{"formula": "tetragonal InTe", "sg": "I4/mcm", "xc": "r2SCAN with spin–orbit coupling", "remark": "The undoped crystal's own electrons and holes change the coefficient by 10 μV/K or more up to 10¹⁹ per cm³ at 300 K, up to 10²⁰ at 600 K and up to 10²⁰ at 900 K, and the second set's often at heavier doping and lower temperature too. Those values, of which some even have their sign reversed, hang on the overlap, and on giving electrons and holes the same relaxation time. r2SCAN can close a real gap. HSE06 gives these bands a gap of 0.15 eV", "thermopower S (undoped, a direction, 300 K) [μV/K]": -9, "thermopower S (undoped, a direction, 600 K) [μV/K]": -19, "thermopower S (undoped, a direction, 900 K) [μV/K]": -23, "intrinsic S_cc(300 K) [μV/K]": -163, "intrinsic S_cc(600 K) [μV/K]": -189, "intrinsic S_cc(900 K) [μV/K]": -199}
{"formula": "Bi₂O₄Pd", "sg": "P4/ncc, #130", "xc": "HSE06 with spin–orbit coupling", "thermopower S (undoped, a direction, 900 K) [μV/K]": -871, "intrinsic S_cc(900 K) [μV/K]": 490}
{"formula": "Sr3In5", "sg": "Cmcm", "xc": "HSE06 with spin–orbit coupling", "intrinsic Seebeck coefficient at 300 K [μV/K]": 5, "intrinsic Seebeck coefficient at 600 K [μV/K]": 12, "intrinsic Seebeck coefficient at 900 K [μV/K]": 19}
{"formula": "Bi₄Se₇Si", "sg": "P3̄m1, #164", "xc": "HSE06 with spin–orbit coupling", "thermopower S (undoped, a direction, 300 K) [μV/K]": -222, "thermopower S (undoped, a direction, 600 K) [μV/K]": -165, "thermopower S (undoped, a direction, 900 K) [μV/K]": -135}
{"formula": "As₄Ba₃Zn₂", "sg": "C2/m, #12", "xc": "r2SCAN with spin–orbit coupling", "remark": "The undoped crystal's own electrons and holes change the coefficient by 10 μV/K or more up to 10²⁰ per cm³ at 300 K, up to 10²⁰ at 600 K and up to 10²⁰ at 900 K, and the second set's often at heavier doping and lower temperature too. Those values, of which some even have their sign reversed, hang on the overlap, and on giving electrons and holes the same relaxation time. r2SCAN can close a real gap. HSE06 gives these bands no gap", "intrinsic Seebeck coefficient at 300 K [μV/K]": -9, "intrinsic Seebeck coefficient at 600 K [μV/K]": -11, "intrinsic Seebeck coefficient at 900 K [μV/K]": -16}
{"formula": "InSiTe₃", "sg": "C2/m, #12", "xc": "HSE06 with spin–orbit coupling", "intrinsic Seebeck coefficient at 600 K [μV/K]": 49, "intrinsic Seebeck coefficient at 900 K [μV/K]": -70}
{"formula": "KTe₂Y", "sg": "R3̄m, #166", "xc": "r2SCAN with spin–orbit coupling", "intrinsic Seebeck coefficient at 900 K [μV/K]": -48}
{"formula": "InRbTe₂", "sg": "I4/mcm, #140", "xc": "r2SCAN with spin–orbit coupling", "thermopower S (undoped, a direction, 600 K) [μV/K]": -515, "thermopower S (undoped, a direction, 900 K) [μV/K]": -351, "intrinsic S_cc(600 K) [μV/K]": -688, "intrinsic S_cc(900 K) [μV/K]": -489}